Calculated properties

Compound; Case; Method; Remark; ¹⁷O quadrupole coupling constant (C_Q) [MHz]
a-InGaZnO4 (low density, 5.24 g/cc); "O atom (bonded to 2 In and 1 Ga; 3.69 Å from the defect) at interstitial H (charge -1; as a hydroxyl; nearest metals Zn at 2.5 Å, In at 2.5 Å, In at 2.6 Å, Zn at 2.6 Å and In at 3.6 Å)"; HSE06 on r²SCAN geometries; "such values missed their lab check; a learned potential made the glass; metals trap two of the electrons, and in HSE06 such forms are almost never as stable as charge +1; includes a lasting rearrangement of the glass"; 6.01